Ti3GeO8 [P-4m2]; G0W0 from r2SCAN (with r2SCAN's spin-orbit coupling added); theoretical difference between the direct and fundamental band gaps (G0W0+SOC): 0.27 eV
rhombohedral Hg2KF6 [R32]; r²SCAN; formation enthalpy: -1.77 eV/atom
rhombohedral Bi3Pb [R3m], NM calculation; r2SCAN+rVV10; cell volume per atom: 34.0 Å³/atom
cubic Cu2Na [Fd-3m]; r²SCAN; bulk elastic modulus: 70 GPa
LuMgScHfO6 [P21]; r²SCAN; theoretical direct gap E_g^dir: 4.97 eV
HgCdS2 [I-42d], temperature: 300, grain: 50; Boltzmann equation in PET-MAD, on a structure that the potential relaxed and DFT didn't; average lattice thermal conductivity at 300 K from the Boltzmann transport equation with a machine-learned potential: 0.65 W/(m K); BTE-calculated κ_latt in the direction of easiest heat flow at 300 K (ML interatomic potential): 0.71 W/(m K); lattice contribution to the thermal conductivity at 300 K, minimized over direction (Boltzmann equation, ML interatomic potential): 0.62 W/(m K); ratio of maximum to minimum directional lattice thermal conductivity at 300 K from the Boltzmann transport equation with a machine learning interatomic potential: 1.15; average isotopically pure lattice thermal conductivity at 300 K (BTE, machine-learning potential): 0.66 W/(m K); avg. phonon linewidth/frequency (300 K, BTE, ML potential): 6.77 %
trigonal In3Au5RhLa3 [P3m1]; r²SCAN; shear modulus of elasticity: 21 GPa; modulus of elasticity: 57 GPa
monoclinic In3AsSe3 [Cm]; r2SCAN+rVV10; mass density: 5.33 g cm⁻³; energy above the convex hull of competing phases: 18 meV/atom; E_coh per atom: 3.30 eV/atom